DFT results

[vdW-DF3-opt2] TiNb₃ (P4/nmm, no. 129): mean atomic volume = 17 Å³ per atom
[PET-OMat-S (machine-learned potential)] ordered HfTe₀.₅Se₀.₅ (Pc, no. 7): bulk modulus K = 118 GPa
[DFT (PBEsol)] LaAg₃Zn (Cm, no. 8): ρ(300 K) = 35 μΩ-cm
[WC] Sr₂Rh₃Sn (R-3m, no. 166): density of states within about 0.2 eV of the Fermi energy = 0.596 states/eV per atom
[DFT (PBEsol)] Hf2MoAg (P4/mmm): theoretical band gap E_g = 0.0 eV
[r2SCAN meta-GGA] RbAuH₂I₄ (I222, no. 23): average electron effective mass = 0.41 mₑ
[AM05] La₃Zn₂Ga (P4/mmm, no. 123): density of states within about 0.2 eV of the Fermi energy = 1.103 states/eV per atom
[HSE06 hybrid DFT] AgMg2GaO4 (I-42m): ΔH_f = -2.0 eV/atom
[r2SCAN meta-GGA] RbAg₂CuS₂ (I4/mmm, no. 139): ΔH_f = -0.4 eV/atom
[DFT (PBEsol)] MnRuNiAl (F-43m, no. 216), +2.25% axial strain in the [001] direction (remark: without LO-TO splitting): highest-frequency Γ mode without LO–TO splitting = 328 cm⁻¹
[r2SCAN meta-GGA] TiPd₂Cu (I4/mmm, no. 139): theoretical band gap E_g = 0.0 eV
[PET-OMat-S (machine-learned potential)] Ga2B4As3Sb3 (P3m1), +1% biaxial strain in the (0001) plane: mean atomic volume = 20 Å³ per atom